At the r2SCAN+rVV10 level, a surface Ta atom (bonded to 5 N, and to Cl and W of the adsorbate; 0.4 Å below the adsorbate-free surface's top heavy atom; one of 2 alike) beside intact adsorbed WCl5 on clean cubic TaN(100) in a distorted geometry (areal coverage of 0.65 per square nanometer) (remark: the thin slab distorts; the surface is metastable, as it has a lower form) shows a shortest Ta–N bond of 2.21 angstrom, a largest bonded Ta–N distance of 2.33 angstrom, a distance from surface Ta to the bonded Cl atom of the adsorbate of 2.41 angstrom and a distance from surface Ta to the bonded W atom of the adsorbate of 2.70 angstrom.